r²SCAN gives In2Ga3Al2As7 (R3m) a CBM effective mass of 0.05 m_0.
PBEsol predicts that Nb2V2CN3 (Pm) has a Debye temperature ΘD from the average sound velocity of 693.7 K.
r²SCAN+rVV10 gives Ni₃Zn (Pm3̄m) a calculated bandgap energy of 0.0 eV.
r²SCAN predicts that Cs₂TlVSe₄ (I4̄2m) (-2.25% uniaxial strain along [110]) (remark: without LO-TO splitting) has a highest-frequency Γ mode without LO–TO splitting of 380 1/cm.
r²SCAN+D3(BJ) gives ScSb₂Se₂S₂Br (C2/m) (+2% uniaxial strain along [010], other dimensions held) a calculated Eg (direct) of 1.594 eV.
LDA gives BaSrZn₂ (P4/mmm) a ΔEf of 0.0 eV atom⁻¹.
Stillinger-Weber (force field) predicts that Hg₅Se₂Te₃ (R3m) (+1.5% uniaxial strain along [1-100]) has a cell volume per atom of 32 Å³ per atom.
PBEsol gives MgAu2O4 (I41/a) (remark: doubtful: the cell is unstable against strain in DFT) an elastic tensor component C11 of 228.0 GPa, an elastic tensor component C12 of 66.21 GPa, an elastic tensor component C13 of 60.22 GPa, an elastic tensor component C33 of 160.3 GPa and an elastic tensor component C44 of 48.85 GPa.